Computed values

When Ca$_{3}$BN$_{3}$ (space group P4/mmm) (calculated at 300 K) is calculated with r2SCAN meta-GGA, the lattice thermal conductivity within one 100 nm grain (a) is 9.7 W/(m K), the lattice thermal conductivity within one 100 nm grain (b) is 9.7 W/(m K) and the lattice thermal conductivity within one 100 nm grain (c) is 3.9 W/(m K).